First-principles data

Crystal; Space group; Case; Theory; Remark; Result
Y₂AuCu intermetallic; Fm3̄m, #225; -; rev-vdW-DF2; -; "density of states within about 0.2 eV of the Fermi level 0.572 states/eV per atom; mean Fermi velocity 4.324 10⁵ m/s"
Ga₄NAs₃; P3m1, #156; at the lattice parameters of Ga₄NP₃; DFT-r2SCAN; -; density of states within about 0.2 eV of the Fermi level 0.050 states/eV per atom
inverse Heusler Ti₂FeGa; -; [111] axis strained uniaxially by +2.4%; LDA (VWN); -; "density of states within about 0.2 eV of the Fermi level 1.660 states/eV per atom; mean Fermi velocity 1.461 10⁵ m/s"
YPd₆Sb (yttrium palladium antimonide); P4/mmm, #123; [001] axis strained uniaxially by -2.4%; DFT-PBEsol; -; "density of states within about 0.2 eV of the Fermi level 0.376 states/eV per atom; energy relative to the unstrained cell 3.788 meV/atom; uniaxial stress, positive in tension -2.917 GPa"
KLiAuAs (potassium lithium gold arsenide); R3m, #160; at the lattice parameters of KLiTlAs; DFT-r2SCAN; -; "density of states within about 0.2 eV of the Fermi level 0.152 states/eV per atom; mean Fermi velocity 4.828 10⁵ m/s"
AuCu intermetallic; Pm3̄m, #221; -1.2% isotropic strain within the (001) plane; DFT (LDA); -; "density of states within about 0.2 eV of the Fermi level 0.309 states/eV per atom; mean Fermi velocity 10.65 10⁵ m/s"
LaPtSnSi (lanthanum platinum tin silicide); Cmcm, #63; -; r²SCAN+SOC; -; density of states within about 0.2 eV of the Fermi level 0.330 states/eV per atom
Y2Ni3ZnGe4; P-4m2; at 12 GPa; DFT-r2SCAN; -; density of states within about 0.2 eV of the Fermi level 0.308 states/eV per atom
HfPd2In; P4/mmm; -; HSEsol+SOC; -; "density of states within about 0.2 eV of the Fermi level 0.337 states/eV per atom; mean Fermi velocity 5.435 10⁵ m/s"
ZrPtSi3; P2/m; -; DFT-PBEsol; -; "density of states within about 0.2 eV of the Fermi level 0.254 states/eV per atom; shear modulus (Hill average) 68.66 GPa; Young's modulus (Hill average) 179.6 GPa; Poisson's ratio (Hill average) 0.308; longitudinal speed of sound in a polycrystal 5.744 km/s; transverse speed of sound in a polycrystal 3.027 km/s"
In3Te; Imm2; -; DFT-HSE06; -; "density of states within about 0.2 eV of the Fermi level 0.247 states/eV per atom; mean Fermi velocity 10.61 10⁵ m/s"
PuPt₂Si₂ (plutonium platinum silicide); P4/nmm, #129; +1.5% biaxial strain parallel to (001), zero out-of-plane strain; vdW-DF2; not the ground state; "density of states within about 0.2 eV of the Fermi level 1.539 states/eV per atom; spin polarisation near the Fermi level 69.38 %; largest spin moment on one atom 5.105 μB"
Hf₂Co₇ intermetallic; C2/m, #12; -; DFT (LDA); -; "density of states within about 0.2 eV of the Fermi level 1.546 states/eV per atom; spin polarisation near the Fermi level -53.11 %; largest spin moment on one atom 1.071 μB"
Zr₂AuGa₃ intermetallic; R3̄m, #166; -1.2% isotropic strain within the (112̄0) plane; MGGAC; -; density of states within about 0.2 eV of the Fermi level 0.472 states/eV per atom
TiFe₃Al₂ intermetallic; P4/mmm, #123; -3.6% biaxial strain parallel to (001), zero out-of-plane strain; PBEsol+SOC; -; "density of states within about 0.2 eV of the Fermi level 0.932 states/eV per atom; largest spin moment on one atom 0.822 μB; largest orbital moment on one atom, in size 0.044 μB"
NbMoCo6; P4/mmm; -; DFT (LDA); -; "density of states within about 0.2 eV of the Fermi level 1.178 states/eV per atom; spin polarisation near the Fermi level -11.61 %; largest spin moment on one atom 0.862 μB"
BaCdPt intermetallic; P4/nmm, #129; +2.4% isotropic strain within the (001) plane; DFT-PBEsol; -; "density of states within about 0.2 eV of the Fermi level 0.309 states/eV per atom; energy relative to the unstrained cell 3.942 meV/atom; mean in-plane stress, positive in tension 1.026 GPa"
Rb₂AuTlF₆ (rubidium gold thallium fluoride); Fm3̄m, #225; at the lattice parameters of Rb₂AgTlF₆; DFT-r2SCAN; -; density of states within about 0.2 eV of the Fermi level 0.243 states/eV per atom
Hf₄NiGaN₂ (hafnium nickel gallium nitride); P6̄m2, #187; at the lattice parameters of Hf₄ZnGaN₂; WC; -; density of states within about 0.2 eV of the Fermi level 0.590 states/eV per atom
PtCo₃Al₄ intermetallic; Im3̄m, #229; -; DFT-PBEsol; -; "density of states within about 0.2 eV of the Fermi level 0.464 states/eV per atom; spin polarisation near the Fermi level 45.19 %; shear modulus (Hill average) 79.87 GPa; Young's modulus (Hill average) 210.2 GPa; elastic constant C11 237.2 GPa; elastic constant C12 166.7 GPa"
YC₂ (yttrium carbide); C2/c, #15; -; DFT-PBEsol; -; "density of states within about 0.2 eV of the Fermi level 0.250 states/eV per atom; shear modulus (Hill average) 48.21 GPa; Young's modulus (Hill average) 125.8 GPa; Poisson's ratio (Hill average) 0.304; longitudinal speed of sound in a polycrystal 6.102 km/s; transverse speed of sound in a polycrystal 3.235 km/s"
CoPtIr₂Si₄ (cobalt platinum iridium silicide); Pm, #6; -; r²SCAN+rVV10; -; density of states within about 0.2 eV of the Fermi level 0.215 states/eV per atom
FeNi₂Te₄ (iron nickel telluride); C2/m, #12; -; DFT-PBEsol; -; "density of states within about 0.2 eV of the Fermi level 0.806 states/eV per atom; spin polarisation near the Fermi level -9.07 %; largest spin moment on one atom 0.346 μB"
Nb₆MoRu intermetallic; Pmmm, #47; -; optB88-vdW; -; density of states within about 0.2 eV of the Fermi level 0.699 states/eV per atom